First-principles data

FeTi2O2(PO4)2 (P2_1/c, monoclinic); PBEsol+DMFT at 600 K; magnetic ions' share of the states at the poorer edge of that gap 1 %
Cs6Ni5F16 (Cmce, orthorhombic); r²SCAN+DMFT at 600 K; magnetic ions' share of the states at the poorer edge of that gap 72 %
SrRuO4 (I41/a); r²SCAN+DMFT at 600 K; magnetic ions' share of the states at the poorer edge of that gap 46 %
Ruddlesden-Popper Ba2RuO4; PBEsol+DMFT at 600 K; magnetic ions' share of the states at the poorer edge of that gap 0.00 %
Li2RuO3 (P2_1/m, monoclinic), double counting: following, bands: r2scan, kelvin: 600; r²SCAN+DMFT at 600 K; magnetic ions' share of the states at the poorer edge of that gap 0.00 %
Co3MnO8 (P6_3mc, hexagonal); PBEsol+DMFT at 600 K; magnetic ions' share of the states at the poorer edge of that gap 0.00 %
Y3NiAlS7 (P63); r²SCAN+DMFT at 600 K; magnetic ions' share of the states at the poorer edge of that gap 33 %
Ra2CoSi2O7 (C2/c); PBEsol+DMFT at 600 K; magnetic ions' share of the states at the poorer edge of that gap 46 %
Y3NiAlTe7 (P6_3, hexagonal); r²SCAN+DMFT at 600 K; magnetic ions' share of the states at the poorer edge of that gap 0.00 %
RbMnF4 (P2_1/c, monoclinic); PBEsol+DMFT at 600 K; magnetic ions' share of the states at the poorer edge of that gap 80 %
Mn2O(PO4) (C2/c); PBEsol+DMFT at 600 K; magnetic ions' share of the states at the poorer edge of that gap 45 %
BaZnCoF7 (P2_1/c, monoclinic); PBEsol+DMFT at 600 K; magnetic ions' share of the states at the poorer edge of that gap 10 %
CaVSi2O6 (C2/c, monoclinic); PBEsol+DMFT at 600 K; magnetic ions' share of the states at the poorer edge of that gap 35 %
åkermanite-type Ba2CoGe2O7; PBEsol+DMFT at 600 K; magnetic ions' share of the states at the poorer edge of that gap 12 %
SrCaCu(PO4)2 (Cm, monoclinic), double counting: following, bands: pbesol, kelvin: 600; PBEsol+DMFT at 600 K; magnetic ions' share of the states at the poorer edge of that gap 44 %
Y3MoO6 (R-3, rhombohedral); r²SCAN+DMFT at 600 K; magnetic ions' share of the states at the poorer edge of that gap 79 %